Computed values

hcp scandium (biaxial ε_∥ = +0.75%, (10-10) plane) was studied in MACE-MPA-0 (machine-learned potential), where its energy relative to the unstrained structure equals 0.793 meV/atom and its mean in-plane stress (negative in compression) equals 0.688 GPa.
Within optB86b-vdW, WMoS2Se2 [P-6m2] (+3.6% biaxial strain in the (0001) plane) is found to have an energy relative to the unstrained structure of 35.88 meV/atom and a mean in-plane stress (negative in compression) of 7.862 GPa.
Within PBEsol, In3GaAs4 [Pmm2] (+2% biaxial strain in the (001) plane) is found to have an energy relative to the unstrained structure of 4.538 meV/atom and a mean in-plane stress (negative in compression) of 1.442 GPa.
Sc2TeSe [P3m1] (+0.8% biaxial strain in the (0001) plane) was studied in PBE+D3(BJ), where its energy relative to the unstrained structure equals 0.793 meV/atom and its mean in-plane stress (negative in compression) equals 0.726 GPa.
Within PET-OMAD-S+D3(BJ) (machine-learned potential), an ultrathin sheet of ordered Mg0.5Cd0.5Cl2 (+1% in-plane uniaxial strain perpendicular to the shortest lattice vector) is found to have an energy relative to the unstrained structure of 0.408 meV/atom and a uniaxial stress (tension positive) of 0.327 N/m.
Within CHGNet 0.3.0 (machine-learned potential), ordered Mg0.5Cd0.5S [P3m1] (-3% [11-20] uniaxial strain, lateral dimensions fixed) is found to have an energy relative to the unstrained structure of 4.200 meV/atom and an axial stress under uniaxial loading (tensile positive) of -1.892 GPa.
Within GFN1-xTB (tight binding), ordered Si0.375Ge0.625 [P-43m] (under biaxial strain of +1% in the (001) plane, other dimensions fixed) is found to have an energy relative to the unstrained structure of 2.482 meV/atom and a mean in-plane stress (negative in compression) of 1.617 GPa.
ZnInSiN3 [Cc] (under biaxial strain of +2.4% in the (001) plane, other dimensions fixed) was studied in r2SCAN, where its energy relative to the unstrained structure equals 17.23 meV/atom and its mean in-plane stress (negative in compression) equals 9.430 GPa.
Within EAM (force field), Mo4W2TaTi [P4/mmm] (under biaxial strain of +2.25% in the (001) plane, other dimensions fixed) is found to have an energy relative to the unstrained structure of 27.77 meV/atom and a mean in-plane stress (negative in compression) of 11.53 GPa.
ZnTlY3P4 [P-43m] (biaxial ε_∥ = +1.6%, (001) plane) was studied in WC, where its energy relative to the unstrained structure equals 2.908 meV/atom and its mean in-plane stress (negative in compression) equals 0.997 GPa.
Within PET-OMAD-S (machine-learned potential), In2AlScO6 [R3] (biaxial ε_∥ = -1.2%, (10-10) plane) is found to have an energy relative to the unstrained structure of 2.750 meV/atom and a mean in-plane stress (negative in compression) of -3.302 GPa.
Within EAM (force field), fcc copper (under biaxial strain of +2% in the (001) plane, other dimensions fixed) is found to have an energy relative to the unstrained structure of 8.125 meV/atom and a mean in-plane stress (negative in compression) of 5.254 GPa.